{"formula": "anatase HfO2", "sg": "I41/amd", "case": "at 9 GPa", "xc": "DFT (PBEsol)", "mean electron mass [electron masses]": 0.55}